r2SCAN meta-GGA run on InSc4 (I4/mmm) finished: ΔHf = -0.21 eV per atom
r2SCAN meta-GGA run on Co9HfMg2 (R-3m) finished: ΔHf = -0.03 eV per atom
r2SCAN meta-GGA run on Au4Si2Y3 (C2/m) finished: ΔHf = -0.89 eV per atom
r2SCAN meta-GGA run on N5PmTb4 (I4/m) finished: ΔHf = -1.88 eV per atom
r2SCAN meta-GGA run on Hf2PtGa2 (P4/mbm) finished: ΔHf = -0.84 eV per atom
r2SCAN meta-GGA run on MgRu5Y6 (Immm) finished: ΔHf = -0.28 eV per atom
r2SCAN meta-GGA run on GdN2Y (R-3m) finished: ΔHf = -1.87 eV per atom
r2SCAN+U run on CsNpO4Rb (I4mm) finished: ΔHf = -2.65 eV per atom
r2SCAN meta-GGA run on Sc2RhGe (P21/m) finished: ΔHf = -0.93 eV per atom
r2SCAN meta-GGA run on HoReB4 (Pbam) finished: ΔHf = -0.67 eV per atom
r2SCAN+rVV10 run on Tl2SiSe2S (C2/m) finished: ΔHf = -0.61 eV per atom
r2SCAN meta-GGA run on BC3Sc3 (P4/mmm) finished: ΔHf = -0.68 eV per atom
r2SCAN meta-GGA run on Ga6Rh5Zn (Immm) finished: ΔHf = -0.58 eV per atom
r2SCAN+U run on Br8KPb2Pu (P2/m) finished: ΔHf = -1.51 eV per atom
r2SCAN meta-GGA run on Co4Si7Ti4 (I4/mmm) finished: ΔHf = -0.70 eV per atom
r2SCAN+rVV10 run on CeSCl (Pbca) finished: ΔHf = -2.55 eV per atom
r2SCAN+rVV10 run on Br7KSr3 (Cmcm) finished: ΔHf = -2.27 eV per atom
r2SCAN meta-GGA run on Ni2PtRh5 (I4/mmm) finished: ΔHf = -0.01 eV per atom
r2SCAN meta-GGA run on AuNSr2 (R-3m) finished: ΔHf = -0.74 eV per atom
r2SCAN+rVV10 run on Br5KSrTl2 (Cmc21) finished: ΔHf = -1.61 eV per atom
r2SCAN+U+rVV10 run on I8K3Mn2 (R-3m) finished: ΔHf = -1.06 eV per atom
r2SCAN meta-GGA run on Ba12Sr6Ca (R-3) finished: ΔHf = 0.03 eV per atom
r2SCAN meta-GGA run on IrPd2Zn3 (P4/mmm) finished: ΔHf = -0.49 eV per atom
r2SCAN+rVV10 run on Bi2CaCdCs2 (P-4m2) finished: ΔHf = -0.72 eV per atom